| Compound | Symmetry | Case | Theory | Remark | Result |
|---|---|---|---|---|---|
| gas-phase complex formed between VOCl3 and NH3 prior to the addition step that gives V(NH2)(OH)Cl3 | - | singlet spin state | PW6B95-D3(BJ)//ωB97X-D3(BJ) | not checked against measurements | relative enthalpy at 298 K (vs. separated reactants) -55.3 kJ mol⁻¹ |
| Cl on S's site in free-standing monolayer PdS2 (pentagonal) | - | - | rev-vdW-DF2 | - | equilibrium charge state at midgap 0.00 e |
| methyl-terminated amorphous SiO2 with residual OH (2.8 Si-CH3 and 1.4 OH per nm²), a model of SiOCH | - | reaction [C4H9O3P]H* + MoO2Cl2 → [C4H9O3P]MoO2Cl* + HCl at a full inhibitor layer of butylphosphonic acid (bound by BuPO3H2 + OH* → PC4H10O3* + H2O; 0.7 per nm²), in-plane cell area 1.45 nm², pressure of the gas 10 Pa | transition-state theory on rev-vdW-DF2//r2SCAN+rVV10 | not checked against measurements; from a constrained structure, not a true saddle; one patch of a glass that a learned potential made; the constraint may raise the top; the slab may have a lower form; with estimated vibrations | log10 of the net turnover frequency in s⁻¹ at 250 °C, neglecting competing reactions 1.8; log10 of the net turnover frequency in s⁻¹ at 400 °C, neglecting competing reactions 1.3; log10 of the net turnover frequency in s⁻¹ at 550 °C, neglecting competing reactions 1.1 |
| H2SO4-aided aqueous reaction of water with the SiO2 model cluster SiF3-OSi(OH)3 that breaks the Si–O bond | - | associative mechanism, 3 additional explicit waters, preformed etchant complex at 1 mol/L | PBE0-D3(BJ)/SMD//B3LYP-D4 | this method missed its lab check; no saddle was found, so a constrained structure stands in for it | relative Gibbs energy of TS1 (Si-O formation, 25 °C, separated reactants taken as zero) 25.9 kJ mol⁻¹ |
| complexation equilibrium [Mg(H2O)6]²⁺ + NO3⁻ ⇌ [Mg(NO3)(H2O)5]⁺ + H2O in water | - | ligand, in any protonation state: nitrate | PBE0-D3(BJ)/SMD//B3LYP-D4 with 12 explicit outer waters | the same calculation in ωB97M-V/SMD missed its lab check; the method's mean absolute error on like measurements is 2.2 log units | log10 of the stability constant at 25 °C 0.3 |
| gaseous NbF2⁻ | - | anion of: niobium difluoride | ωB97M-V//ωB97X-D3(BJ) | - | 2S+1 (ground state) 3 |
| CH3F* → CH3* + F* on Al/Ir-terminated IrAl(110) | - | - | optB88-vdW//rev-vdW-DF2 | not checked against measurements | reaction energy relative to isolated adsorbed species, without coadsorbate interactions -1.10 eV |
| cleavage of the Si–N bond of the silicon nitride cluster model Si(OH)3-NH2 by H3PO4 in aqueous solution | - | plus 4 explicit H2O, etchant conc. 1 M, proceeding associatively | PBE0-D3(BJ)/SMD//B3LYP-D4 | this method missed its lab check; the change with temperature is unreliable; ωB97M-V's Si-N barriers are far below those from measured etch rates | base-10 logarithm of the per-bond Eyring rate in s⁻¹ at 80 °C and an etchant concentration of 1 mol L⁻¹ 9.5; base-10 logarithm of the per-bond Eyring rate in s⁻¹ at 160 °C and an etchant concentration of 1 mol L⁻¹ 9.8 |
| orthorhombic tantalum(V) nitride | Cmcm | Co_i | G0W0@r2SCAN + r2SCAN relaxation energies | a lower state may be missing; less sure for a partly filled d or f shell; a charge may not be stable; not converged with the cell's size; not checked against measurements | charge-state transition level (+4/+3) referenced to the VBM -0.11 eV; charge-state transition level (+3/+2) referenced to the VBM 0.41 eV |
| gaseous SiBr2 | - | name: dibromosilylene | ωB97X-D3(BJ) | - | Hirshfeld charge on Si 0.23 e; charge on each bromine atom by Hirshfeld partitioning -0.12 e |
| B-doped polar orthorhombic HfO2 (Pca2₁) with B on 6.25% of cation sites and charge-compensating vacancies on 1.56% of O sites | - | unstressed, one Hf30B2O63 special quasi-random structure, single-domain, long axis labelled 1, positive 3 along the polarization relative to the fluorite parent phase | r2SCAN+rVV10 | not checked against measurements | elastic constant C44 84 GPa; elastic constant C55 75 GPa; elastic constant C66 116 GPa |
| perovskite BaTiO3:Sn (2 Sn_Ti per 8 f.u.) | - | one quasi-random cell, stress-free, space group Cm, pseudocubic axes a ≤ b ≤ c, single domain at 0 K and fixed strain | r2SCAN+rVV10 with PBEsol's Born charges and ε∞ | this method missed its lab check; the cell is polar, so this may be a frozen ferroelectric's response | b-axis relative permittivity between −1 and +1 MV/cm 41.3; induced polarization ΔP_b at 1 MV/cm (E ∥ b, polarity with the weaker response) 3.01 μC/cm²; stored energy density U under an electric field of 1 MV/cm in the less polarizable sense along b 1.46 J/cm³; field-induced polarization at 1 MV/cm along b in the softer sense 4.13 μC/cm²; W_st (1 MV/cm, E ∥ b, softer sense) 2.24 J/cm³ |
| amorphous oxide with a metal composition of In:Ga:Zn = 4:2:3 | - | Zn atom (neighbours O at 1.85, 1.90 and 2.04 Å; nearest metal Ga at 3.15 Å; 1.81 Å from the defect) at an O vacancy (charge +2; the missing O was bonded to 2 In, 1 Ga and 1 Zn; nearest metals Zn at 1.8 Å, Ga at 2.5 Å, In at 2.6 Å, In at 2.7 Å and Zn at 3.5 Å) | DFT-r2SCAN | not checked against measurements; a learned potential made the glass; the structure isn't a minimum in HSE06; without the cell's charged background, about 0.2 eV higher per unit of positive charge; with the core hole its sign may differ | Zn 1s binding energy shift in the initial-state approximation, relative to the Zn mean in the pristine film 0.82 eV; initial-state contribution to the Zn 1s binding energy shift, referenced to the same atom with no defect present 1.06 eV |
| amorphous Si3N4 | - | reaction Si-N + H2S → Si-SH + H-N of one molecule with one Si-N bond, at one 1.81 Å bond picked as typical, with the attacked Si bonded to 4 N, and the leaving N to 3 Si at angles of 114° and 125° to the bond, with the molecule beside it, before it reacts | r2SCAN+rVV10 | a learned potential made the glass; other bonds change too | internuclear distance r between the attacked silicon and the leaving nitrogen 1.84 Å; internuclear distance r between the attacked silicon and the sulfur of the attacking molecule 3.47 Å; distance d(S–H) between the molecule's S and the H being transferred 1.37 Å; N(leaving)–H(transferred) distance 2.81 Å |
| Al(C2H5)3 on Al/Ni-terminated NiAl(110) with 5.3 preadsorbed C2H5 per nm² | - | surface cell area 0.94 nm² | rev-vdW-DF2 | the layer rearranges into a lower form than its reference; an adsorbed state may be short-lived | maximum Al-C bond length within the adsorbate 1.99 Å; carbon–carbon bond length in the adsorbate 1.54 Å |
| a Si dangling bond (backed by three O) near the interface of SiO2 on the polar faces of 4H-SiC | - | 4.6 Å into the amorphous SiO2 from interface 1, the Si face, (0001), of 4H-SiC against SiO2, total charge +1, reaction: Si-H + H on an anion → bare Si + H2 | r2SCAN + transition-state theory with a kT/h prefactor | one path at one site in one model; the bonds that change differ from those named; the same calculation in HSE06 missed its lab check | log₁₀ of the forward reaction rate (s⁻¹) including zero-point energy at 125 °C 0.5; log₁₀ of the forward reaction rate (s⁻¹) including zero-point energy at 400 °C 5.8; log10 of the reverse-reaction rate per second with zero-point vibrational energy correction, 125 °C 3.7; log10 of the reverse-reaction rate per second with zero-point vibrational energy correction, 400 °C 7.7 |
| gaseous MgO | - | name: magnesium monoxide | ωB97M-V//ωB97X-D3(BJ) | - | O 2p character of the excess-electron orbital in the relaxed anion 94 %; fraction of the relaxed anion's excess-electron orbital outside the occupied free-atom shells 6 %; excess-electron orbital RMS radius (optimised anion) 1.1 Å |
| Ru(acac)3 → Ru(acac)2 + acac (reactant and products adsorbed on Ru(10-11)) | - | acac: acetylacetonate | harmonic transition-state theory on rev-vdW-DF2 | this method missed its lab check on barriers; close to its periodic image, so may depend on the cell's size | log₁₀ of the forward rate constant k_f (s⁻¹) at 200 °C 7.7; log₁₀ of the forward rate constant k_f (s⁻¹) at 300 °C 8.7; log₁₀ of the forward rate constant k_f (s⁻¹) at 400 °C 9.4 |
| gas-phase EI fragmentation SnCl3(NiPr2) + e⁻ → [SnCl2(NiPr2)]⁺ (ion–neutral complex) + Cl + 2e⁻ | - | - | B2GP-PLYP-D3(BJ)//ωB97X-D3(BJ) | not checked against measurements | 0 K thermochemical threshold energy 8.86 eV |
| SiCl4 adsorbed on zinc-blende ZnS(110), with one H2S for each top Zn, a third of them split into SH and H | - | coverage 0.82 per nm², intact | r2SCAN+rVV10 | - | net charge of the adsorbed species by Bader partitioning -0.01 e; shift in the local vacuum level above the surface upon adsorption -0.03 eV |
| amorphous In-Ga mixed oxide with a molar In-to-Ga ratio of 1:5 | - | Ga atom (bonded to 5 O; 3.81 Å from the defect) at interstitial H (charge -1; as a hydroxyl; nearest metals Ga at 2.6 Å, Ga at 2.6 Å, Ga at 2.7 Å, Ga at 2.8 Å and Ga at 2.8 Å) | DFT-r2SCAN | such values missed their lab check; a learned potential made the glass; metals trap two of the electrons, and in HSE06 such forms are almost never as stable as charge +1; includes a lasting rearrangement of the glass | nuclear quadrupole coupling constant C_Q of ⁷¹Ga 12.3 MHz; electric-field-gradient (EFG) asymmetry η 0.84 |
| Si2H6* dissociation to 2 SiH3* on Rh(111) pre-covered with 4.0 Cl atoms/nm² | - | surface cell area 1.01 nm² | r2SCAN+rVV10//rev-vdW-DF2 | the same calculation in rev-vdW-DF2 missed its lab check on clean surfaces' barriers; the path may rise further; any barrier to entering the layer is left out; only an estimate, as no saddle converged; the slab's lower magnetic state isn't used; further bonds break past the saddle | E_TS − E(gas-phase reactant) -0.78 eV |
| cubic copper | Fm-3m | N_i | DFT-r2SCAN | not checked against measurements | defect formation energy relative to the lowest-energy N site 0.00 eV |
| amorphous oxide with a metal composition of In:Ga:Zn = 4:1:1 | - | O atom (bonded to 3 In; 2.81 Å from the defect) at interstitial H (charge -1; as H on metal; nearest metals In at 1.8 Å, In at 2.0 Å, In at 2.4 Å, In at 3.2 Å and In at 3.6 Å) | HSE06 on r2SCAN geometries | such values missed their lab check; a learned potential made the glass; the structure isn't a minimum in HSE06; usually not the lowest form at this charge; includes a lasting rearrangement of the glass | ¹⁷O NMR quadrupolar coupling parameter C_Q 5.19 MHz |
| amorphous InGaZnO4 with an amorphous SiO2 overlayer (model #2) | - | added Mg atom (bonded to 5 O at 1.98 to 2.45 Å; 4.0 Å into the amorphous InGaZnO4 from the interface) at Mg on Ga's site with added H (charge 0; 4.3 Å into the amorphous InGaZnO4 from the interface) in a stack | PBEsol ΔSCF on HSE06 geometries | atoms' shifts narrowly missed their lab check; one small model of the interface | E_CL(Mg 2p) − E_VBM(a-InGaZnO4) on a binding-energy scale calibrated to one measured line 47.87 eV |
| orthorhombic OsScB2 | Pnma | r²SCAN meta-GGA geometry, axes labelled c, a, b from longest to shortest | HSE06 + Boltzmann transport with a constant mean free path | the same calculation in r2SCAN missed its lab check | ordinary R_H at 295 K (H ∥ a, low-field limit, negative if electron-like) -20.7 ×10⁻¹⁰ m³/C; weak-field ordinary Hall coefficient at 295 K with the magnetic field along the b axis 11.5 ×10⁻¹⁰ m³/C; low-field ordinary Hall coefficient R_H at 295 K for B ∥ c 8.70 ×10⁻¹⁰ m³/C; ordinary R_H at 295 K (low-field limit, directional average, negative if electron-like) -0.170 ×10⁻¹⁰ m³/C |
| alpha-quartz germania | - | B_Ge, +1 charge state, S = 1, near-C1 symmetry | DFT-HSE06 | a lower, rearranged state exists | total spin-up minus spin-down population of the B atoms -0.04 electrons; total spin-up minus spin-down population of the Ge atoms -0.02 electrons; total spin-up minus spin-down population of the O atoms 2.06 electrons |
| Ga-doped rocksalt AlN with 83.3% of the cation sites substituted | - | zero external stress, random alloy modelled by one Ga40Al8N48 SQS | r2SCAN+rVV10 | - | effective coordination number of Ga 6.0; mean bond length of gallium atoms 2.098 Å; effective coordination number of Al 6.0; mean bond length of aluminum atoms 2.057 Å; effective coordination number of N 6.0; mean bond length of nitrogen atoms 2.090 Å |
| [Cr(H2O)6]³⁺ + C3H4N2 ⇌ [Cr(C3H4N2)(H2O)5]³⁺ + H2O in water | - | ligand, in any protonation state: imidazole | r2SCAN-D4/SMD//B3LYP-D4 with 12 explicit outer waters | the same calculation in ωB97M-V/SMD missed its lab check; the method's mean absolute error on like measurements is 1.9 log units | log10 of the stability constant at 25 °C 4.7 |
| GaN(0001), with OH on three in four of the top Ga atoms and H2O on the rest | - | reaction O-H* + SiMe3(NMe2) → O-SiMe3* + HNMe2 (first ligand exchange), 1.05 nm² surface cell | r2SCAN+rVV10 | the polar slab has an unscreened field | Bader charge on the reacting O atom in the transition state -1.40 e; Bader charge on the reacting H atom in the transition state 0.45 e; Bader charge on the reacting Si atom in the transition state 2.98 e; Bader charge on the reacting N atom in the transition state -1.27 e |
| the gas-phase dissociative ionization e⁻ + GaH2Br → GaHBr⁺ + H + 2 e⁻ | - | - | B2GP-PLYP-D3(BJ)//ωB97X-D3(BJ) | not checked against measurements | 0 K thermochemical threshold energy 10.56 eV |
| clean NiSi(010) (Pnma setting, b the shortest axis) | - | surface Ni atom (bonded to H and 4 Si, and to B of the adsorbate; 0.3 Å above the adsorbate-free surface's top heavy atom; one of 2 alike) beside intact adsorbed B2H6, at a coverage of 0.89/nm² | RPBE ΔSCF on r2SCAN+rVV10 geometries | its lab check passed, but had no case like this; the thin slab distorts; the surface is metastable, as it has a lower form; its calibration, in a metal, may not carry over; at best metastable, as a reacted form is lower; a bond of the surface opens | binding energy E_b of the nickel 2p3/2 level with respect to the Fermi energy after calibration to one experimental line 852.96 eV |